First-principles data

compound  symmetry  case  theory  remark  result
Re$_{3}$TaS$_{4}$Te$_{4}$  #160  Sb$_\text{Ta}$ defect, on 1 of 4 sublattice sites  r2SCAN meta-GGA  -  substitution energy 3.0 eV
CaCu2Al  P63/mmc  -  HSE06 hybrid DFT  doubtful: it includes the strain energy of another functional's geometry  E$_{f}$ -0.3 eV per atom